Simulation summary

[PBEsol] Ti5Al2C3 (R-3m), In substituting for Al, 16.7% In: electronic density of states near the Fermi level (within about 0.4 eV) = 0.350 states/eV per atom
[PBEsol] Mg3Pb4S7 (R-3m), neutral Mg vacancy (VMg) (site 1 of 2), 42-atom cell: electronic density of states near the Fermi level (within about 0.4 eV) = 0.272 states/eV per atom
[BLYP] Ge7Si6C3 (R3m), As substituting for Ge (site 1 of 7), 14.3% As: electronic density of states near the Fermi level (within about 0.4 eV) = 0.168 states/eV per atom
[vdW-DF-cx] GaMg2Rh (P6_3/mmc): electronic density of states near the Fermi level (within about 0.4 eV) = 0.521 states/eV per atom
[HSE12] Ba2S4V (P2_1/m), vanadium-site In (In_V), 1 in 4 (remark: doubtful: the cell isn't fully relaxed): electronic density of states near the Fermi level (within about 0.4 eV) = 0.000 states/eV per atom, total magnetization of the cell = 2 μB, highest spin magnetic moment among all atomic sites = 0.953 μB
[LDA] Ge2Ru7Si5 (P4/mmm): electronic density of states near the Fermi level (within about 0.4 eV) = 0.187 states/eV per atom
[r²SCAN+SOC] GeMo3Nb3Sn (R3), Sn-site In (InSn), 1 in 4: electronic density of states near the Fermi level (within about 0.4 eV) = 0.466 states/eV per atom
[PBEsol] manganese distannide (I4/mcm), Sn-site Be (BeSn), 1 in 16: electronic density of states near the Fermi level (within about 0.4 eV) = 0.606 states/eV per atom, spin polarization near EF = -25.56 %, total magnetization of the cell = 16.27 μB, highest spin magnetic moment among all atomic sites = 2.248 μB
[PBEsol] IrSi3Y (I4mm): electronic density of states near the Fermi level (within about 0.4 eV) = 0.297 states/eV per atom
[HSE12s] Al2NbO9Sr3 (P-3m1), Sr-site La (LaSr) (site 2 of 2), 11.1% La: electronic density of states near the Fermi level (within about 0.4 eV) = 0.269 states/eV per atom
[HSE06] CaGeIr2Si (P4/nmm): electronic density of states near the Fermi level (within about 0.4 eV) = 0.343 states/eV per atom
[PBEsol] NbW3 (Immm) (remark: doubtful: the average over energy may be far from the value at the Fermi level itself, and can even change the other way): electronic density of states near the Fermi level (within about 0.4 eV) = 0.420 states/eV per atom
[TM] Al2FeMnRh4 (P4/mmm), neutral Rh vacancy (VRh), 32-atom cell: electronic density of states near the Fermi level (within about 0.4 eV) = 0.384 states/eV per atom, spin polarization near EF = 43.40 %, total magnetization of the cell = 33.1 μB, highest spin magnetic moment among all atomic sites = 3.635 μB
[HSE06] AlCuPt2 (Pmmm): electronic density of states near the Fermi level (within about 0.4 eV) = 0.175 states/eV per atom
[r²SCAN+SOC] AgSn2 (I4/mmm): electronic density of states near the Fermi level (within about 0.4 eV) = 0.377 states/eV per atom
[N12] BaCu2InS3Se (Cm): electronic density of states near the Fermi level (within about 0.4 eV) = 0.342 states/eV per atom, ΔE_mix vs. I-42m BaCu2InS4 and I-42m BaCu2InSe4 = 5.118 meV/atom
[PBEsol] AgCu3Zn4 (R-3m): electronic density of states near the Fermi level (within about 0.4 eV) = 0.270 states/eV per atom, frequency of the highest optical mode at Γ in the computed cell = 238.0 cm-1, ΔE_mix vs. Fd-3m ZnAg and Fd-3m ZnCu = 24.65 meV/atom
[WC] In3Mg3Rh (P6_3/mmc), In-site Ga (GaIn), 1 in 12: electronic density of states near the Fermi level (within about 0.4 eV) = 0.376 states/eV per atom
[OFR2] AsBiLa4Se2 (P2/m), neutral Bi interstitial (Bi_i), 32-atom cell: electronic density of states near the Fermi level (within about 0.4 eV) = 0.468 states/eV per atom
[HSE06] AgCu2Ni (P4/mmm): electronic density of states near the Fermi level (within about 0.4 eV) = 0.314 states/eV per atom
[PBEsol] Cu6MoO8 (Pm-3), neutral antisite Mo on the Cu sublattice (MoCu), 30-atom cell: electronic density of states near the Fermi level (within about 0.4 eV) = 0.537 states/eV per atom, spin polarization near EF = 7.37 %, total magnetization of the cell = 3.413 μB, highest spin magnetic moment among all atomic sites = 1.088 μB
[r²SCAN+SOC] BPd4Pt2 (Fddd), neutral B vacancy (VB), 28-atom cell: electronic density of states near the Fermi level (within about 0.4 eV) = 1.044 states/eV per atom
[r²SCAN+SOC] AuCs2O4Pd (Amm2): electronic density of states near the Fermi level (within about 0.4 eV) = 0.548 states/eV per atom
[HSE12s] Ge4Ni3TiY2 (P-4m2): electronic density of states near the Fermi level (within about 0.4 eV) = 0.334 states/eV per atom
[HSE06] Pd6Al (R-3): electronic density of states near the Fermi level (within about 0.4 eV) = 0.603 states/eV per atom
[PBEsol] Hf2P4ScY (P2/m): electronic density of states near the Fermi level (within about 0.4 eV) = 0.330 states/eV per atom
[PBEsol] HfIn3Pd12 (P4/mmm), Pd-site Ag (AgPd) (site 2 of 5), 1 in 24: electronic density of states near the Fermi level (within about 0.4 eV) = 0.601 states/eV per atom
[PBEsol] tetracobalt nitride (Pm-3m), Co-site Ir (IrCo) (12-fold site), 1 in 32: electronic density of states near the Fermi level (within about 0.4 eV) = 1.199 states/eV per atom, spin polarization near EF = -67.67 %, total magnetization of the cell = 48.88 μB, highest spin magnetic moment among all atomic sites = 1.955 μB
[PBEsol] Cu2RhSe4 (P2/m): electronic density of states near the Fermi level (within about 0.4 eV) = 0.387 states/eV per atom
[r2SCAN] Cu2GeO4 (Fddd), Ge-site Te (TeGe), 1 in 4 (remark: not the ground state): electronic density of states near the Fermi level (within about 0.4 eV) = 0.089 states/eV per atom, spin polarization near EF = -33.46 %, total magnetization of the cell = 8 μB, highest spin magnetic moment among all atomic sites = 0.688 μB
[optPBE-vdW] Y3Zn (P4/mmm): electronic density of states near the Fermi level (within about 0.4 eV) = 1.316 states/eV per atom
[PBEsol] AuS2Sc4Se (P2/m), neutral Sc vacancy (VSc) (next to 1 Au, 3 S and 2 Se), 32-atom cell: electronic density of states near the Fermi level (within about 0.4 eV) = 0.556 states/eV per atom